DFT (r2SCAN) predicts that Zn at an interstitial site (Zn$_{\mathrm{i}}$) in Ta$_6$S in #2 (remark: with one S atom pushed out of its site) has a voltage for one added Zn atom of -0.84 V and a volume that one added Zn atom takes up of 15.6 Å³.
DFT (r2SCAN) gives Zn at an interstitial site (Zn$_{\mathrm{i}}$) in GaTi$_8$N$_4$ in #87 a voltage for one added Zn atom of -1.13 V, a volume that one added Zn atom takes up of 14.1 Å³ and a change of the cell's net moment with one Zn atom added of 0.00 μB.
r2SCAN+rVV10 gives Zn at an interstitial site (Zn$_{\mathrm{i}}$) in MgHg$_4$Te$_5$ in #119 (remark: with one Hg atom pushed out of its site, may include the filling of a band) a voltage for one added Zn atom of -0.34 V.
DFT (r2SCAN) gives Zn at an interstitial site (Zn$_{\mathrm{i}}$) in Ni$_8$Pd$_3$As$_4$ in #225 a voltage for one added Zn atom of -1.07 V, a volume that one added Zn atom takes up of 14.7 Å³ and a change of the cell's net moment with one Zn atom added of 0.00 μB.
DFT (r2SCAN) predicts that Zn at an interstitial site (Zn$_{\mathrm{i}}$) in Fe$_2$Co$_3$ in #139 (remark: with one Co atom pushed out of its site) has a voltage for one added Zn atom of -2.61 V and a volume that one added Zn atom takes up of 20.4 Å³.
DFT (r2SCAN) gives Zn at an interstitial site (Zn$_{\mathrm{i}}$) in Co$_3$Pt$_5$ in #65 (remark: with one Co atom pushed out of its site) a voltage for one added Zn atom of -0.77 V and a volume that one added Zn atom takes up of 14.3 Å³.
DFT (r2SCAN) predicts that Zn at an interstitial site (Zn$_{\mathrm{i}}$) in ScZrN in #187 has a voltage for one added Zn atom of -0.17 V, a volume that one added Zn atom takes up of 11.2 Å³ and a change of the cell's net moment with one Zn atom added of 1.99 μB.
DFT (r2SCAN) gives Zn at an interstitial site (Zn$_{\mathrm{i}}$) in MgCdO$_2$ in #166 a voltage for one added Zn atom of -2.30 V, a volume that one added Zn atom takes up of 24.3 Å³ and a change of the cell's net moment with one Zn atom added of 0.00 μB.